| compound | space group | case | theory | result |
|---|---|---|---|---|
| SrGa2O4 | P21 | interstitial O | r2SCAN with HSE06 band edges | number of unpaired electrons (q = +2) 2; number of unpaired electrons (q = +1) 1; number of unpaired electrons (q = 0) 0.00; number of unpaired electrons (q = -1) 1; number of unpaired electrons (q = -2) 0.00 |
| Ge3TeSe2 | No. 156 | (11-20) slab, Ge3TeSe2 termination above Ge3TeSe2 | r2SCAN+rVV10 | mean in-plane tensile surface stress 0.4 N/m |